Simulation summary

At the r²SCAN+rVV10 level, a (100) slab of LiHoTe₂ (Fd-3m, No. 227) (against: TiO2) (remark: 4f levels left out) shows a semilocal ionisation energy of 4.97 eV and a semilocal electron affinity of 3.77 eV.
According to r²SCAN+rVV10, a (21-1) slab of PbThO₄ (P2₁/c, No. 14) has a semilocal ionisation energy of 7.08 eV and a semilocal electron affinity of 5.44 eV.
According to r²SCAN+rVV10, a (011) slab of AlAsO₄ (P2₁/c, No. 14) has a semilocal ionisation energy of 8.21 eV and a semilocal electron affinity of 5.51 eV.
At the r²SCAN+rVV10 level, the (010) surface of monoclinic Cu2SiS3 (Cc) (against: water) shows a semilocal ionisation energy of 5.37 eV and a semilocal electron affinity of 3.72 eV.